First-principles data

Na₉Fe₄Mo₅O₂₄(PO₄) (space group R3m) was studied in r2SCAN+U, where its elastic shear modulus equals 34 GPa and its elastic modulus (E) equals 88 GPa.

Within DFT (r2SCAN), the Co-Mn-Al compound Co₂MnAl (space group P4/mmm) is found to have a stabilisation energy of spiral magnetic order with respect to the lowest-energy collinear order of 0.0 meV per magnetic atom, a magnitude of the spin-spiral wave vector q of 0 ° per nm and a deviation from collinearity of the nearest mutually rotated spins in the spin spiral of 0.00 deg.

V₃GeH (space group P4₂/mmc) was studied in DFT (r2SCAN), where its cell volume per atom equals 11.1 Å3/atom.

GeAs₂S₅ (space group P2₁/c) was studied in r2SCAN+rVV10, where its cell volume per atom equals 24.5 Å3/atom.

Within DFT (r2SCAN), the strontium carbide SrC₂ (space group R-3m) is found to have a ΔHf of 0.00 eV atom⁻¹. As measured, SrC2 (I4/mmm) has a formation enthalpy of -18 kcal/mol (298 K).

Within r2SCAN+U, GaV2O4 (space group P2/c) is found to have a cell volume per atom of 10.6 Å3/atom.

Within r2SCAN+U, Fe12V5O26(PO4) (space group C2) is found to have an average altermagnetic spin splitting of 0.031 eV and an energy gain of the most stable altermagnetic configuration over the lowest non-altermagnetic one of 12.2 meV per magnetic atom.

The (211) surface of Rh-V-In compound Rh₂VIn (space group Fm-3m) was studied in DFT (r2SCAN), where its work function Φ equals 4.23 eV.